La2SbSe5 in Pbam by r2SCAN+rVV10 → ε″ (interband, 0.5 eV) 2.9, ε″ (interband, 0.75 eV) 2.9, ε″ (interband, 1 eV) 3.8, ε″ (interband, 1.25 eV) 7.1, ε″ (interband, 1.5 eV) 5.5, ε″ (interband, 2 eV) 8.6
Ag5BiSe6 in C2/m by r2SCAN → ε″ (interband, 3 eV) 11, ε″ (interband, 5 eV) 6.5
Ca2Ge2Ni3 in Pmma by r2SCAN → ε″ (interband, 3 eV) 7.0, ε″ (interband, 5 eV) 6.2
BCoTa4 in P4/mcc by r2SCAN → ε″ (interband, 3 eV) 20, ε″ (interband, 5 eV) 12